## Ti2Ni2GeSi (Pmc21, orthorhombic)
PBEsol results
remark: without LO-TO splitting
ω_max(Γ): 429 cm⁻¹